| Formula | System | Functional | Remark | Initial-state O 1s binding-energy shift from the perfect crystal (mean over 2 atoms 3.5 Å from the defect's centre) [eV] | Initial-state O 1s binding-energy shift from the perfect crystal (one atom 3.9 Å from the defect's centre, the lower in value of 2 sorts there) [eV] | Initial-state O 1s binding-energy shift from the perfect crystal (one atom 3.9 Å from the defect's centre, the higher in value of 2 sorts there) [eV] | Initial-state O 1s binding-energy shift from the perfect crystal (one atom 4.1 Å from the defect's centre) [eV] | Initial-state O 1s binding-energy shift from the perfect crystal (one atom 4.5 Å from the defect's centre) [eV] | Initial-state O 1s binding-energy shift from the perfect crystal (one atom 5.2 Å from the defect's centre) [eV] |
|---|---|---|---|---|---|---|---|---|---|
| A-type La2O3 | defect pair of a La vacancy and Hf incorporated on the La sublattice, charge 0, on the O site with 4 La at 2.37 to 2.45 Å | r²SCAN | such values missed their lab check | 0.11 | -0.34 | 0.52 | -0.28 | -0.39 | -0.25 |